DFT results

harmonic transition-state theory on rev-vdW-DF2 run on reaction SiH4* → SiH3* + H* on Si-terminated tetragonal MoSi2(112) precovered with 3.6 (Cp) per nm², 1.65 nm² surface supercell (remark: this method missed its lab check on clean surfaces' barriers; the layer rearranges into a higher form than its reference, and a lower one may exist; the barrier may be too high, as the path starts above the reactants' lowest state; the search may have missed a lower arrangement of the layer) finished: log10 of the reverse rate coefficient in s⁻¹ per surface site at 300 °C, for unit coverages of the reacting species = 1.9
r²SCAN ΔSCF run on monoclinic zirconium oxide (P2_1/c), Y substitutional on Zr neighboring a Mg substitutional on Zr, charge -1, atom: Mg with 7 O at 2.04 to 2.30 Å, part of the defect (remark: such values missed their lab check, which had only other elements; the frozen core may make Mg's shifts 10 to 20% too large) finished: Mg 2p binding energy minus that of magnesium substituting for zirconium in charge state -2 = 0.37 eV, initial-state contribution to the Mg 2p core-level shift relative to substitutional Mg on the Zr site in charge state -2 = 0.37 eV, core-hole screening contribution to the Mg 2p binding-energy shift with respect to substitutional Mg_Zr with charge -2 = 0.00 eV
r²SCAN molecular dynamics run on bare silicon (100) with p(2×2) dimer buckling, one impact of a neutral 25 eV Xe atom, incidence along the surface normal, lateral distance 1.79 Å to an Si at the top and 0.84 Å to an Si 1.4 Å below the top, slab temperature 0 K, at peak projectile force (remark: one trajectory, not a mean) finished: force acting on the projectile = 10.6 eV/Å, distance between the projectile and the nearest Si atom = 2.25 Å, instantaneous penetration depth of the projectile from the topmost host atom (negative above it) = -0.19 Å, instantaneous projectile kinetic energy = 14.22 eV
HISS run on beta-trisilicon tetranitride (P6_3/m), C substitutional on Si, total magnetization (μB): 1 for q = -3, 0 for q = -4 (remark: one charge is never the lowest (negative U); it has rearranged away from the named sites; the same atoms are lower as another defect; an unsure charge correction; this method missed its lab check) finished: charge-state transition level (3−/4−) referenced to the VBM = 5.95 eV, charge-state transition level (3−/4−) under the CBM = 0.67 eV
rev-vdW-DF2 run on CH3CH2OH adsorbed on Ir(111) precovered with 2.9 PF3 per nm², 1.03 nm² cell finished: q_Bader(ads) = 0.12 e, adsorption-induced work function change = -0.66 eV, highest harmonic vibrational frequency of the adsorbate = 3529 1/cm
B3LYP-D4/C-PCM run on aqueous cleavage of the Sn-O bond of Sn(OH)3-OSn(OH)2CH3 (a cluster model of a tin-oxo resist) by OH⁻, extra explicit H2O: 3, etchant: 1 mol/L, reaction type: hydrolysis (remark: this method missed its lab check; the metal has fewer neighbors than in many solids, so may react far more easily than its film; the metal may hold too few waters; ωB97M-V's barriers on metals are below measured ones; forms with a further bridge, which can be much lower, were left out) finished: ΔG at 25 °C from the lower to the upper of the two points defining the ωB97M-V barrier = 36.0 kJ/mol
HSE06 on r²SCAN geometries run on carborundum (F-43m), V substituting for Si at the Si core of a 90° Shockley partial, Burgers vector 1/6⟨112⟩, line along ⟨110⟩, glide plane (111), core structure: glide set, with the double-period reconstruction, one defect per 12.3 Å of line (remark: not checked against measurements) finished: ground-state charge of the core-segregated defect with E_F at the middle of the band gap = 0.00 e, lowest-formation-energy charge state in the bulk crystal, E_F at midgap = 1 e, ε(+2/0) − E_VBM,bulk at the core = 1.05 eV, ε(0/-1) − E_VBM,bulk at the core = 1.82 eV, charge transition level ε(+1/0) in the bulk, relative to the VBM = 1.16 eV, charge transition level ε(0/-1) in the bulk, relative to the VBM = 2.08 eV
RPBE ΔSCF on r²SCAN+rVV10 geometries run on clean W(110) surface, C atom (bonded to H, O and C, and to 2 W of the surface) of intact adsorbed benzaldehyde, adsorbate coverage of 0.88 per nm² (remark: not checked against measurements) finished: core-level C 1s binding-energy shift (relative to C bonded to H, O and C in gaseous benzaldehyde, after adding the adsorbate-free surface's work function) = -2.30 eV